DFT results

Crystal & Case & Method & Remark & Result \\
\hline
HCO adsorbed on F-precovered Rh(111) with 11.9 F atoms per nm² & supercell area of 1.01 nm² & optB88-vdW//rev-vdW-DF2 & the same calculation in rev-vdW-DF2 missed its lab check on clean surfaces; an adsorbed state may be short-lived & formation energy relative to CH4(g), H2O(g) and H2(g) 1.96 eV; E_ads − E_ads(clean surface), positive if weaker 0.78 eV \\
Al(hfac)I adsorbed on Al/Cu-terminated η2-CuAl(001) (axes b < c < a) & hfac: hexafluoroacetylacetonate & r2SCAN+rVV10//rev-vdW-DF2 & the same calculation in rev-vdW-DF2 missed its lab check & ΔEf relative to Al(s), HI(g), H2O(g), CH4(g), HF(g) and H2(g) 4.64 eV \\
C2/Ir(100) adsorption system & - & rev-vdW-DF2 & this method missed its lab check & E_f (vs. CH4(g), H2(g)) 3.02 eV \\
Ni(CH3NC(CH3)NCH2) adsorbed on Ni/Si-terminated NiSi(010) (axes b < a < c) & - & RPBE//rev-vdW-DF2 & the same calculation in rev-vdW-DF2 missed its lab check & formation energy relative to Ni(s), CH4(g), NH3(g) and H2(g) 3.86 eV \\
V_Ga near the Al2SiO5/GaN(0001) interface & 6.1 Å into GaN from interface 1, Ga-face (0001) GaN against Al2SiO5, site bonded to 4 N, EF at the GaN VBM, μ_Ga from α-Ga & hybrid DFT (HSE06) & one site in one model; a broken-symmetry spin state; a hybrid's energy for a metal is a doubtful reference; not checked against measurements & formation energy for a defect charge of +1 7.10 eV \\
V_Ga close to the coherent Al0.25Ga0.75N/GaN(0001) heterointerface, Al0.25Ga0.75N strained to GaN & 1.6 Å into the Al0.25Ga0.75N from interface 1, the Ga face, (0001), of GaN against Al0.25Ga0.75N, at a site bonded to 4 N, Fermi level at the VBM of GaN, against α-Ga & DFT (r2SCAN) & one site in one model; not checked against measurements & formation energy for a defect charge of 0 7.41 eV; formation energy for a defect charge of -1 8.33 eV; formation energy for a defect charge of -2 9.61 eV; formation energy for a defect charge of -3 11.35 eV \\
interstitial O near the interface of HfO2 on Si(001) & 0.9 Å into the amorphous HfO2 from interface 2, the lower (001) face of Si against HfO2, bonded to 1 Hf + 1 Si at charge 0, bonded to 1 Hf + 1 Si at charge -2, Fermi level at the VBM of Si, against O2 molecules & DFT (r2SCAN) & one site in one model; its rebonding leaves an atom further out short of a bond; not checked against measurements & formation energy for a defect charge of -1 -0.93 eV \\
SiH3 on the Si-terminated (111) surface of NiSi2 precovered with 8.7 Cl/nm² & supercell area of 1.15 nm² & optB88-vdW//rev-vdW-DF2 & the same calculation in rev-vdW-DF2 missed its lab check on clean surfaces; the surface itself rearranges; the layer rearranges into a higher form than its reference, and a lower one may exist; an adsorbed state may be short-lived & E_f (vs. SiH4(g), H2(g)) 0.53 eV; E_ads − E_ads(clean surface), positive if weaker 1.19 eV \\